formula & space group & system & functional & remark & result \\
\hline
Ti₃Au₂In & P4/mmm & neutral interstitial indium (Inᵢ), periodic cell with 24 atoms & r2SCAN & doubtful & net spin magnetisation per cell 12.19 μB \\
MgPt₅Ga & P4/mmm & aluminum substituting for gallium (Al(Ga)), on 1 of 4 sublattice sites & r2SCAN & - & substitutional energy -0.7 eV \\
Sc2AgAl2 & P4/mbm & - & r2SCAN & - & electronic DOS in a window of about ±0.4 eV centered on the Fermi energy 0.658 states/eV per atom \\
Sr3In4Ga2 & C2/m & - & PBEsol & - & electronic DOS in a window of about ±0.2 eV centered on the Fermi energy 0.395 states/eV per atom; G_H 25.49 GPa; modulus of elasticity (Hill average) 62.71 GPa; isotropic Poisson ratio (VRH) 0.230; longitudinal sound speed in the polycrystalline material 3.559 km s⁻¹; polycrystalline transverse sound velocity 2.107 km s⁻¹ \\
SrBe₂PAs & I4mm & (1 0 0)-oriented surface, 3.7 Å thick film & PBEsol & doubtful: the cells may differ in a second way, such as a distortion that only some of them made, so their differences needn't come from the stated change & EA 3.3 eV \\
Ti₅Re₃ & Pmm2 & - & r2SCAN & - & D_calc 10.54 g/cm³; average nearest-neighbour interatomic distance 2.673 Å; unit-cell edge length a 3.103 Å; unit cell dimension b 6.245 Å; cell parameter along the c axis 6.485 Å; average distance between Re and its 8 nearest neighbours 2.679 Å \\
ordered ZrSe₀.₇₅S₀.₂₅ & I4mm & - & r2SCAN & - & mean atomic volume 20 Å^3/atom \\
hexagonal perovskite BaNiO₃ & - & molybdenum substituting for nickel (Mo(Ni)), with 12.5% molybdenum & WC & - & net spin magnetisation per cell 2 μB; highest spin moment of any atom 0.633 μB \\
ordered W₁.₅Mo₀.₅TaAl & Pm & - & PBEsol & - & G_H 128.0 GPa; modulus of elasticity (Hill average) 325.2 GPa; maximum phonon frequency at Γ (simulation cell) 338.7 1/cm; mixing energy relative to W₃Mo₃Al₂ and W₃Ta₃Al₂ in the Pmm2 structure -26.75 meV atom⁻¹; isotropic Poisson ratio (VRH) 0.271; longitudinal sound speed in the polycrystalline material 5.385 km s⁻¹ \\
Ag2In & Pnma & (100) surface, 11.9 Å film & PBEsol & doubtful & electronic DOS in a window of about ±0.2 eV centered on the Fermi energy 0.372 states/eV per atom \\
Hg₃Se₂Te & Pmm2 & antimony substituting for tellurium (Sb(Te)), on 1 of 4 sublattice sites & r2SCAN & - & unit-cell edge length a 4.375 Å; unit cell dimension b 13.41 Å; cell parameter along the c axis 6.409 Å; mean distance between the dopant and its 4 nearest neighbours 2.727 Å; per-atom volume change ΔV/V_0 -0.454 % \\
orthorhombic BaPbO₃ & - & phosphorus substituting for oxygen (P(O)) (5-fold site), on 1 of 18 sublattice sites & PBEsol & - & net spin magnetisation per cell 1 μB; highest spin moment of any atom 0.501 μB \\